- BeCr2O4 (Pnma): Boltzmann equation in r2SCAN+U (remark: without scattering by spins) lattice thermal conductivity anisotropy κ<sub>max</sub>/κ<sub>min</sub> at 300 K (r2SCAN+U, BTE) 1.31, lowest directional κ<sub>L</sub> at 300 K (r2SCAN+U, phonon BTE) 40.55 W/(m·K), Tr(κ<sub>ph</sub>)/3 at 300 K from the phonon Boltzmann equation at the r2SCAN+U level 47.72 W/(m·K)
- CaV<sub>4</sub>O<sub>9</sub> (P4/n): Boltzmann equation in r2SCAN+U (remark: without scattering by spins) lattice thermal conductivity anisotropy κ<sub>max</sub>/κ<sub>min</sub> at 300 K (r2SCAN+U, BTE) 2.36, lowest directional κ<sub>L</sub> at 300 K (r2SCAN+U, phonon BTE) 4.38 W/(m·K), Tr(κ<sub>ph</sub>)/3 at 300 K from the phonon Boltzmann equation at the r2SCAN+U level 8.36 W/(m·K), average lattice thermal conductivity at 300 K for a grain size of 50 nm (r2SCAN+U) 4.5 W/(m·K)
- Na<sub>4</sub>Ni<sub>5</sub>O<sub>10</sub> (P-1): Boltzmann equation in r2SCAN+U (remark: without scattering by spins) lattice thermal conductivity anisotropy κ<sub>max</sub>/κ<sub>min</sub> at 300 K (r2SCAN+U, BTE) 2.30, lowest directional κ<sub>L</sub> at 300 K (r2SCAN+U, phonon BTE) 4.67 W/(m·K), average lattice thermal conductivity at 300 K (r2SCAN+U) 8.37 W/(m·K)
- MgCoTiP₃O₁₂ (R3c, rhombohedral): Boltzmann equation in r2SCAN+U (remark: without scattering by spins) lattice thermal conductivity anisotropy κ<sub>max</sub>/κ<sub>min</sub> at 300 K (r2SCAN+U, BTE) 1.18, lowest directional κ<sub>L</sub> at 300 K (r2SCAN+U, phonon BTE) 2.69 W/(m·K), average lattice thermal conductivity at 300 K (r2SCAN+U) 3.01 W/(m·K)
- MnGa2O4 (Imma): Boltzmann equation in r2SCAN+U (remark: without scattering by spins) lattice thermal conductivity anisotropy κ<sub>max</sub>/κ<sub>min</sub> at 300 K (r2SCAN+U, BTE) 1.08, lowest directional κ<sub>L</sub> at 300 K (r2SCAN+U, phonon BTE) 15.97 W/(m·K), Tr(κ<sub>ph</sub>)/3 at 300 K from the phonon Boltzmann equation at the r2SCAN+U level 16.62 W/(m·K), average lattice thermal conductivity at 300 K for a grain size of 50 nm (r2SCAN+U) 6.4 W/(m·K)
- NbV3O8 (Cm): Boltzmann equation in r2SCAN+U (remark: without scattering by spins) lattice thermal conductivity anisotropy κ<sub>max</sub>/κ<sub>min</sub> at 300 K (r2SCAN+U, BTE) 1.65, lowest directional κ<sub>L</sub> at 300 K (r2SCAN+U, phonon BTE) 5.22 W/(m·K), average lattice thermal conductivity at 300 K (r2SCAN+U) 6.50 W/(m·K)
- MnTeO3 (Pnma): Boltzmann equation in r2SCAN+U (remark: without scattering by spins) lattice thermal conductivity anisotropy κ<sub>max</sub>/κ<sub>min</sub> at 300 K (r2SCAN+U, BTE) 1.35, lowest directional κ<sub>L</sub> at 300 K (r2SCAN+U, phonon BTE) 2.06 W/(m·K), average lattice thermal conductivity at 300 K (r2SCAN+U) 2.37 W/(m·K)
- Gd<sub>2</sub>W<sub>4</sub>O<sub>15</sub> (P2<sub>1</sub>/c): Boltzmann equation in r2SCAN+U (remark: without scattering by spins) lattice thermal conductivity anisotropy κ<sub>max</sub>/κ<sub>min</sub> at 300 K (r2SCAN+U, BTE) 1.45, lowest directional κ<sub>L</sub> at 300 K (r2SCAN+U, phonon BTE) 0.81 W/(m·K), Tr(κ<sub>ph</sub>)/3 at 300 K from the phonon Boltzmann equation at the r2SCAN+U level 1.04 W/(m·K), average lattice thermal conductivity at 300 K for a grain size of 20 nm (r2SCAN+U) 0.732 W/(m·K)
- Sc<sub>3</sub>MoO<sub>6</sub> (R-3): Boltzmann equation in r2SCAN+U (remark: without scattering by spins) lattice thermal conductivity anisotropy κ<sub>max</sub>/κ<sub>min</sub> at 300 K (r2SCAN+U, BTE) 1.05, lowest directional κ<sub>L</sub> at 300 K (r2SCAN+U, phonon BTE) 12.31 W/(m·K), Tr(κ<sub>ph</sub>)/3 at 300 K from the phonon Boltzmann equation at the r2SCAN+U level 12.51 W/(m·K), average lattice thermal conductivity at 300 K for a grain size of 20 nm (r2SCAN+U) 4.38 W/(m·K)
- alpha-Mn<sub>2</sub>GeO<sub>4</sub>: Boltzmann equation in r2SCAN+U (remark: without scattering by spins) lattice thermal conductivity anisotropy κ<sub>max</sub>/κ<sub>min</sub> at 300 K (r2SCAN+U, BTE) 2.03, lowest directional κ<sub>L</sub> at 300 K (r2SCAN+U, phonon BTE) 2.31 W/(m·K), Tr(κ<sub>ph</sub>)/3 at 300 K from the phonon Boltzmann equation at the r2SCAN+U level 3.81 W/(m·K)
- FeGdO₃ (Pnma, no. 62): Boltzmann equation in r2SCAN+U (remark: without scattering by spins) lattice thermal conductivity anisotropy κ<sub>max</sub>/κ<sub>min</sub> at 300 K (r2SCAN+U, BTE) 1.12, lowest directional κ<sub>L</sub> at 300 K (r2SCAN+U, phonon BTE) 5.31 W/(m·K), average lattice thermal conductivity at 300 K (r2SCAN+U) 5.67 W/(m·K)
- spinel CoCr2O4 (Fd-3m): Boltzmann equation in r2SCAN+U (remark: without scattering by spins) lattice thermal conductivity anisotropy κ<sub>max</sub>/κ<sub>min</sub> at 300 K (r2SCAN+U, BTE) 1.00, lowest directional κ<sub>L</sub> at 300 K (r2SCAN+U, phonon BTE) 54.14 W/(m·K), average lattice thermal conductivity at 300 K (r2SCAN+U) 54.1 W/(m·K)